When the 8-formula-unit perovskite SrHfO3 cell containing 2 Bi in place of Sr and 1 vacant Sr site (lowest-energy config. found, stress = 0, SG Pm, pseudocubic a ≤ b ≤ c, single domain, 0 K, const. strain) is calculated with LDA (remark: the same calculation in r2SCAN+rVV10 missed its lab check; the cell is polar, so this may be a frozen ferroelectric's response), the lowest principal static permittivity is 28.2, the middle principal static permittivity is 35.3 and the highest principal static permittivity is 40.9.